First-principles data

Task: estimate the LDA result for ordered BCl1.5I1.5 (P-6) (at p = 0.5 GPa).
Answer: calculated Eg 2.40 eV

Q: What does r²SCAN give for KBa2InBr6 (R3)?
A: The mh* (harmonic average over directions) is 4.506 m_e.

Task: estimate the r²SCAN result for Sr2ZrO4 (Pbam).
Answer: softest optical mode frequency at q = 0 (negative if unstable) 77.72 1/cm, lattice thermal conductivity (κxx + κyy + κzz)/3 at 300 K 6.579 W/(m·K) and direction-averaged lattice contribution to the thermal conductivity at 300 K with every element isotopically pure 6.607 W/(m·K)

Task: estimate the PBEsol result for PbBiO2F (P21/m) (+1.5% [001] uniaxial strain).
Answer: strain energy per atom 0.442 meV/atom and σ_uniaxial (tensile > 0) 0.495 GPa

Q: What does DD-RSH-CAM give for BaV2PdO8 (P-3)?
A: The calculated Eg is 4.47 eV.

Q: What does PBEsol give for Lu3ScTe3O4 (Amm2) (remark: without LO-TO splitting)?
A: The maximum zone-center phonon frequency (no LO-TO splitting) is 478 1/cm.

Task: estimate the PBE0-1/3 result for CdGeAsSb (Cc) (+1% biaxial strain in the (100) plane).
Answer: volume 28.2 Å^3/atom

Q: What does PBEsol give for Pb9Te2Se (C2/m) (remark: doubtful: it relaxed to a cell whose proportions differ from the given one's by over 8%)?
A: The formation energy per atom is -0.05 eV per atom.

Q: What does HSE06 give for Zr3GaN (Cmcm)?
A: The mean density of states in a window of roughly ±0.4 eV centred on EF is 0.417 states/eV per atom.

Task: estimate the HSE06 result for Ag2CuSn (Pmmm) (remark: doubtful: it relaxed to a cell whose proportions differ from the given one's by over 8%).
Answer: calculated Eg 0.00 eV

Q: What does HSE06 give for InNbCu4 (F-43m)?
A: The calculated Eg is 0.00 eV.

Task: estimate the rigid-ion Morse (force field) result for ordered Mg0.6Zn0.4O (R-3m) (at p = 4 GPa).
Answer: volume 9.1 Å^3/atom

Q: What does rVV10 give for Ge3SeS5 (R3) (lattice fixed to that of Pt3SeS5)?
A: The calculated Eg is 0.00 eV.

Q: What does SevenNet-l3i5 (machine-learned potential) give for NiCo2Pt (P4/mmm)?
A: The softest optical mode frequency at q = 0 (negative if unstable) is 61.58 1/cm.

Q: What does PET-MAD-S 1.6 (machine-learned potential) give for RuCu3 (Pmmm)?
A: The softest optical mode frequency at q = 0 (negative if unstable) is 104.9 1/cm.

Task: estimate the LAK result for Pd2PtSn (P4/mmm).
Answer: volume 17.2 Å^3/atom